{"formula": "HgMgGe2As4", "sg": "I-4", "xc": "DFT-PBEsol", "computed energy band gap [eV]": 0.00}
{"formula": "In2O6BrCl", "sg": "R3m", "xc": "DFT-PBEsol", "remark": "without LO-TO splitting", "top zone-centre optical mode [cm⁻¹]": 900}
{"formula": "ordered MgS0.25Se0.75", "sg": "Amm2", "case": "(001)-plane biaxial strain: +3.6%", "xc": "hybrid DFT (HSE06)", "computed minimum vertical band gap [eV]": 3.418, "mh* (harmonic average over directions) [m_0]": 0.603, "strain energy [meV/atom]": 8.913, "average in-plane stress (tensile positive) [GPa]": 1.508}
{"formula": "AgH4C2N3Se2", "sg": "P21/c", "case": "cell parameters taken from AgH4C2N3S2", "xc": "HSE06+D3(BJ)", "computed minimum vertical band gap [eV]": 3.022}